formula	symmetry	theory	states at the Fermi level [per eV per atom]
Ni3Pt4Zn	I4/mmm	r²SCAN	0.75
cubic F6 Na1 Rb2 Zn1	No. 225	r²SCAN	0.63
orthorhombic Co1 N4 Zr6	No. 63	r²SCAN	0.40
tetragonal Ba2 O2 Sb3 Sr5	No. 139	r2SCAN+rVV10	0.40